According to HSE03+SOC, trigonal Zr₂Ni₄GaSb in P3̄m1 has a DOS within ~0.2 eV of E_F of 0.438 states/eV per atom.

At the r²SCAN+rVV10 level, a freestanding sheet of CoC₄N₂H₄Cl₂ (remark: doubtful: the cell isn't fully relaxed) shows an E_vac − E_VBM of 5.21 eV.

At the DFT (PBEsol) level, orthorhombic Hf₃Co₄Si₄ in Immm shows a volume of 13.5 A^3/atom.

At the DFT (r2SCAN) level, mercury incorporated on the antimony sublattice (HgSb) in orthorhombic La₂CuSbS₅ in Ima2 (1 in every 4 substituted) shows an energy of substitution of 1.88 eV.